First-principles data

Q: What does DFT-PBEsol give for K2AcLuSe4 (space group P2/m, #10)?
A: The vt (polycrystal) is 2.004 km s⁻¹ and the Debye temperature from elastic constants is 212.3 K.

Task: estimate the hybrid DFT (HSE06) result for Mn2PtPd (space group P4/mmm) (remark: not the ground state).
Answer: vt (polycrystal) 2.179 km s⁻¹ and Debye temperature from elastic constants 292.4 K

Task: estimate the DFT (r2SCAN) result for Hf2TiN (space group Immm, #71).
Answer: vt (polycrystal) 2.895 km s⁻¹ and Debye temperature from elastic constants 379.0 K

Task: estimate the DFT-PBEsol result for Ta2AlSn3 (space group Fmm2, #42).
Answer: vt (polycrystal) 2.255 km s⁻¹ and Debye temperature from elastic constants 268.8 K

Task: estimate the PET-OMAD-S (machine-learned potential) result for Au10SnGe (space group P-1, #2).
Answer: vt (polycrystal) 0.694 km s⁻¹ and Debye temperature from elastic constants 90.86 K

Q: What does DFT-PBEsol give for Li2GeSeTe (space group P21/m, #11)?
A: The vt (polycrystal) is 1.752 km s⁻¹ and the Debye temperature from elastic constants is 206.0 K.

Q: What does SevenNet-l3i5 (machine-learned potential) give for BaYLiAg (space group I4/mmm)?
A: The vt (polycrystal) is 1.439 km s⁻¹ and the Debye temperature from elastic constants is 152.2 K.

Task: estimate the DFT-PBEsol result for In4N2PSb (space group Cm).
Answer: vt (polycrystal) 1.992 km s⁻¹ and Debye temperature from elastic constants 238.4 K

Task: estimate the DFT-PBEsol result for Ca4P2IBr (space group P2/m, #10).
Answer: vt (polycrystal) 2.660 km s⁻¹ and Debye temperature from elastic constants 290.9 K

Q: What does DFT-PBEsol give for Ga4AlP2As3 (space group R3m, #160)?
A: The vt (polycrystal) is 3.172 km s⁻¹ and the Debye temperature from elastic constants is 376.1 K.

Q: What does DFT (r2SCAN) give for Eu3Mg2Cu2P4 (space group P-3m1, #164)?
A: The vt (polycrystal) is 3.009 km s⁻¹ and the Debye temperature from elastic constants is 360.9 K.

Q: What does PET-OMat-S (machine-learned potential) give for Y6In2GaP3 (space group C2/m, #12)?
A: The vt (polycrystal) is 2.626 km s⁻¹ and the Debye temperature from elastic constants is 294.3 K.

Task: estimate the MACE-MPA-0 (machine-learned potential) result for Fe3Pt6Mn2Ni (space group C2/m) (remark: not the ground state).
Answer: vt (polycrystal) 2.261 km s⁻¹ and Debye temperature from elastic constants 311.3 K

Task: estimate the EAM (force field) result for NiPt5Co2 (space group I4/mmm).
Answer: vt (polycrystal) 2.007 km s⁻¹ and Debye temperature from elastic constants 283.8 K

Task: estimate the MACE-MPA-0 (machine-learned potential) result for CsRb3TlBr5 (space group P1, #1).
Answer: vt (polycrystal) 1.273 km s⁻¹ and Debye temperature from elastic constants 120.0 K

Q: What does DFT-PBEsol give for Au2CdSiSe2STe (space group Cm, #8)?
A: The vt (polycrystal) is 1.399 km s⁻¹ and the Debye temperature from elastic constants is 160.8 K.

Q: What does DFT-PBEsol give for Sn2SSeTe2 (space group C2, #5)?
A: The vt (polycrystal) is 1.489 km s⁻¹ and the Debye temperature from elastic constants is 158.5 K.

Q: What does PET-OMat-S (machine-learned potential) give for CaEu5Zn4Ga2 (space group I4/mmm, #139)?
A: The vt (polycrystal) is 1.923 km s⁻¹ and the Debye temperature from elastic constants is 213.0 K.

Task: estimate the DFT-PBEsol result for HfSi (space group Cmcm, #63).
Answer: vt (polycrystal) 3.091 km s⁻¹ and Debye temperature from elastic constants 400.0 K

Task: estimate the PET-MAD-S 1.6 (machine-learned potential) result for KRbAuBr3Cl (space group Pm).
Answer: vt (polycrystal) 1.358 km s⁻¹ and Debye temperature from elastic constants 137.9 K

Q: What does MACE-MPA-0 (machine-learned potential) give for BaSrC2O6 (space group Pm, #6)?
A: The vt (polycrystal) is 2.271 km s⁻¹ and the Debye temperature from elastic constants is 305.7 K.

Q: What does DFT-PBEsol give for Mg2BC2 (space group I4/mmm)?
A: The vt (polycrystal) is 4.356 km s⁻¹ and the Debye temperature from elastic constants is 644.1 K.

Q: What does SevenNet-0 (machine-learned potential) give for Ca3Al2GaSi2TaO14 (space group C2, #5)?
A: The vt (polycrystal) is 2.997 km s⁻¹ and the Debye temperature from elastic constants is 431.7 K.

Q: What does DFT-PBEsol give for AgHg2InSe2S2 (space group Fmm2)?
A: The vt (polycrystal) is 1.492 km s⁻¹ and the Debye temperature from elastic constants is 168.7 K.